{"formula": "rhombohedral Be4Cu3Y2", "sg": "R-3m, No. 166", "xc": "DFT (PBE)", "net magnetization [μB/atom]": 0.00}
{"formula": "cubic rhenium dioxide", "sg": "Pa-3, No. 205", "xc": "DFT (PBE)", "mass density [g/cm³]": 11.74, "formation energy with respect to competing phases [meV per atom]": 374, "energy of cohesion [eV per atom]": 5.81, "DOS(EF) [per eV per atom]": 0.10, "experiment": "ReO2 (orthorhombic, Pbcn): density 11.4 g/cm³"}
{"formula": "MnSnO2(OH)2", "sg": "Pc", "xc": "HSE06 hybrid DFT", "calculated Eg (direct) [eV]": 2.57}
{"formula": "cubic AlLi2B", "sg": "F-43m, No. 216", "xc": "r2SCAN meta-GGA", "net magnetization [μB/atom]": 0.00}